Calculated properties

We ran hybrid DFT (HSE06) on a two-dimensional crystal of CdBr$_2$ (cadmium bromide) and found that its theoretical band gap is 4.29 eV.